{"formula": "CsCl-type RuSi", "sg": "Pm-3m, No. 221", "case": "elements: metals", "xc": "r²SCAN", "minimum site-exchange energy of two unlike atoms [eV]": 3.76}
{"formula": "BaPtAl", "sg": "P4/nmm, No. 129", "case": "elements: metals", "xc": "r²SCAN", "minimum site-exchange energy of two unlike atoms [eV]": 2.32}
{"formula": "Ag3NbSe4", "sg": "P-43m, No. 215", "case": "elements: metals", "xc": "r²SCAN", "minimum site-exchange energy of two unlike atoms [eV]": 2.85}
{"formula": "Fe7Ir6Sb7", "sg": "R3, No. 146", "case": "elements: metals", "xc": "r²SCAN", "minimum site-exchange energy of two unlike atoms [eV]": 1.26}
{"formula": "RbNbSe2", "sg": "P63/mmc", "case": "elements: metals", "xc": "r²SCAN+rVV10", "minimum site-exchange energy of two unlike atoms [eV]": 7.12}
{"formula": "Zn2TeS", "sg": "Cm, No. 8", "xc": "r²SCAN", "minimum site-exchange energy of two unlike atoms [eV]": 4.51}
{"formula": "La4CuSb4", "sg": "P4_2/nmc, No. 137", "case": "elements: metals", "xc": "r²SCAN", "remark": "another defect is cheaper", "minimum site-exchange energy of two unlike atoms [eV]": 5.06}
{"formula": "BaIrSi", "sg": "P4/nmm, No. 129", "case": "elements: metals", "xc": "r²SCAN", "remark": "another defect is cheaper", "minimum site-exchange energy of two unlike atoms [eV]": 4.46}
{"formula": "Mn4Fe4Si7", "sg": "I4/mmm, No. 139", "case": "elements: metals", "xc": "r²SCAN", "minimum site-exchange energy of two unlike atoms [eV]": 0.59}
{"formula": "Ta2MnCo5B2", "sg": "P4/mbm, No. 127", "case": "elements: metals", "xc": "r²SCAN", "minimum site-exchange energy of two unlike atoms [eV]": 0.64}
{"formula": "SrMg4Ge3", "sg": "P4/mmm, No. 123", "case": "elements: metals", "xc": "r²SCAN", "minimum site-exchange energy of two unlike atoms [eV]": 2.78}
{"formula": "NbFeSn", "sg": "F-43m, No. 216", "case": "elements: metals", "xc": "r²SCAN", "remark": "another defect is cheaper", "minimum site-exchange energy of two unlike atoms [eV]": 2.56}
{"formula": "Sc2TeSe2", "sg": "Fddd, No. 70", "case": "elements: metals", "xc": "r²SCAN+rVV10", "remark": "another defect is cheaper", "minimum site-exchange energy of two unlike atoms [eV]": 6.40}
{"formula": "CuHg2InS4", "sg": "Pmn2_1, No. 31", "xc": "r²SCAN", "minimum site-exchange energy of two unlike atoms [eV]": 0.18}
{"formula": "Y3Si2", "sg": "R-3", "case": "elements: metals", "xc": "r²SCAN", "remark": "another defect is cheaper", "minimum site-exchange energy of two unlike atoms [eV]": 4.23}
{"formula": "CrSnSbO6", "sg": "P4_2nm, No. 102", "case": "elements: metals", "xc": "r²SCAN", "minimum site-exchange energy of two unlike atoms [eV]": 0.26}
{"formula": "Mn5Ga3", "sg": "Cmmm, No. 65", "xc": "r²SCAN", "minimum site-exchange energy of two unlike atoms [eV]": 0.05}
{"formula": "RbAg2VSe3S", "sg": "P1, No. 1", "case": "elements: metals", "xc": "r²SCAN", "minimum site-exchange energy of two unlike atoms [eV]": 1.14}
{"formula": "NbCu3Po4", "sg": "P-43m", "case": "elements: metals", "xc": "r²SCAN", "remark": "another defect is cheaper", "minimum site-exchange energy of two unlike atoms [eV]": 2.68}
{"formula": "Mo2Te3Se", "sg": "Cmce, No. 64", "case": "elements: metals", "xc": "r²SCAN+rVV10", "minimum site-exchange energy of two unlike atoms [eV]": 6.22}
{"formula": "full-Heusler Co2VGa", "case": "elements: metals", "xc": "r²SCAN", "minimum site-exchange energy of two unlike atoms [eV]": 1.39}
{"formula": "CsLa2AgSe4", "sg": "Cmcm, No. 63", "case": "elements: metals", "xc": "r²SCAN+rVV10", "minimum site-exchange energy of two unlike atoms [eV]": 2.27}
{"formula": "CaBe2As2", "sg": "I4/mmm, No. 139", "xc": "r²SCAN+rVV10", "remark": "another defect is cheaper", "minimum site-exchange energy of two unlike atoms [eV]": 4.12}
{"formula": "ScCoGe", "sg": "P-62m, No. 189", "xc": "r²SCAN", "minimum site-exchange energy of two unlike atoms [eV]": 1.69}
{"formula": "LiLa3CdO6", "sg": "R-3c, No. 167", "case": "elements: metals", "xc": "r²SCAN0", "minimum site-exchange energy of two unlike atoms [eV]": 1.01}
{"formula": "Ag4Zn4Sn3O12", "sg": "R3m", "case": "elements: metals", "xc": "HSE", "minimum site-exchange energy of two unlike atoms [eV]": 1.81}
{"formula": "ScCu2Si2", "sg": "I4/mmm", "case": "elements: metals", "xc": "DFT-LDA", "minimum site-exchange energy of two unlike atoms [eV]": 1.46}
{"formula": "KBaZrSbO6", "sg": "P4/nmm, No. 129", "case": "elements: metals", "xc": "r²SCAN", "minimum site-exchange energy of two unlike atoms [eV]": 0.14}
{"formula": "Sr5Rh2Bi", "sg": "I4/mcm, No. 140", "xc": "r²SCAN", "minimum site-exchange energy of two unlike atoms [eV]": 0.96}
{"formula": "Hf3AsN3", "sg": "C2/m", "case": "elements: metals", "xc": "r²SCAN", "remark": "another defect is cheaper", "minimum site-exchange energy of two unlike atoms [eV]": 8.93}
{"formula": "L10 CoPt", "sg": "P4/mmm", "xc": "r²SCAN", "minimum site-exchange energy of two unlike atoms [eV]": 0.51}
{"formula": "YRu2", "sg": "P63/mmc", "case": "elements: metals", "xc": "r²SCAN", "minimum site-exchange energy of two unlike atoms [eV]": 3.15}